melt-quenched amorphous InGaZnO4 (quench rate 270 K/ps), Zn atom (neighbours O at 1.93, 1.93, 1.96 and 2.12 Å; nearest metal In at 2.86 Å), defect-free, quenched sample 6
functional: HSE06 ΔSCF on r²SCAN geometries
remark: not checked against measurements; a learned potential made the glass
zinc 2p core-level binding energy minus its mean value in the film without defects: -0.24 eV